Calculated properties

[DFT-r2SCAN] Pb₄PdCs₄ (space group I4̄): density ρ = 5.16 g/cm³, energy above the convex hull of competing phases = 47 meV atom⁻¹, E_coh per atom = 2.35 eV atom⁻¹
[r2SCAN+rVV10] Cu2MgS2 (space group P-3m1): density ρ = 4.69 g/cm³, energy above the convex hull of competing phases = 61 meV atom⁻¹, E_coh per atom = 4.00 eV atom⁻¹
[r2SCAN+rVV10] LiInSe2 (space group Pna21): density ρ = 4.48 g/cm³, energy above the convex hull of competing phases = -72 meV atom⁻¹, E_coh per atom = 3.44 eV atom⁻¹ [expt.: density 4.47 g/cm³ (orthorhombic)]
[DFT-r2SCAN] Ag₂NaF₄ (space group I4/mmm): density ρ = 5.25 g/cm³, energy above the convex hull of competing phases = 46 meV atom⁻¹, E_coh per atom = 3.19 eV atom⁻¹, D(E_F) = 0.34 per eV per atom
[DFT-r2SCAN] Sc2Hf2ZrPt5 (space group P4/mmm): density ρ = 13.82 g/cm³, E_coh per atom = 6.61 eV atom⁻¹, D(E_F) = 0.785 per eV per atom
[DFT-PBE] PtNa₂H₄ (space group I4/mmm): density ρ = 4.33 g/cm³, energy above the convex hull of competing phases = -32 meV atom⁻¹, E_coh per atom = 2.77 eV atom⁻¹
[DFT-r2SCAN] magnesium hexafluorosilicate (space group Fm3̄m): density ρ = 2.82 g/cm³, energy above the convex hull of competing phases = 9 meV atom⁻¹, E_coh per atom = 5.06 eV atom⁻¹
[DFT-r2SCAN] CuRh₉ (space group R3̄m): density ρ = 12.13 g/cm³, energy above the convex hull of competing phases = 13 meV atom⁻¹, E_coh per atom = 5.27 eV atom⁻¹, D(E_F) = 1.15 per eV per atom
[DFT-PBE] InY₂ (space group P6₃/mmc): density ρ = 5.68 g/cm³, E_coh per atom = 3.96 eV atom⁻¹, D(E_F) = 1.32 per eV per atom
[r2SCAN+rVV10] calcium metavanadate (space group C2/m): density ρ = 3.26 g/cm³, E_coh per atom = 6.08 eV atom⁻¹
[r2SCAN+rVV10] Rb2PtS2 (space group Immm): density ρ = 5.54 g/cm³, energy above the convex hull of competing phases = -117 meV atom⁻¹, E_coh per atom = 3.89 eV atom⁻¹
[DFT-r2SCAN] lanthanum oxide (space group Pnma): density ρ = 6.83 g/cm³, energy above the convex hull of competing phases = 75 meV atom⁻¹, E_coh per atom = 6.88 eV atom⁻¹ [expt.: La2O3 (P-3m1): cohesive energy 6.98 eV per atom (atomization enthalpy at 298 K, from measured heats, thermochemical cycle); La2O3 (hexagonal, P-3m1): density 6.565 g/cm³]
[r2SCAN+rVV10] LaNCl (space group C2/m): density ρ = 4.80 g/cm³, E_coh per atom = 5.49 eV atom⁻¹
[DFT-PBE] Al₃Fe₂Ti₂Sc (space group P4mm): density ρ = 4.62 g/cm³, energy above the convex hull of competing phases = 40 meV atom⁻¹, E_coh per atom = 4.76 eV atom⁻¹, D(E_F) = 0.59 per eV per atom
[r2SCAN+rVV10] LaNi2Ge2 (space group I4/mmm): density ρ = 7.79 g/cm³, energy above the convex hull of competing phases = -26 meV atom⁻¹, E_coh per atom = 5.15 eV atom⁻¹, D(E_F) = 0.78 per eV per atom
[DFT-PBE] Ga₄Fe₂Li (space group I4/mmm): density ρ = 6.60 g/cm³, energy above the convex hull of competing phases = 43 meV atom⁻¹, E_coh per atom = 3.33 eV atom⁻¹, D(E_F) = 0.63 per eV per atom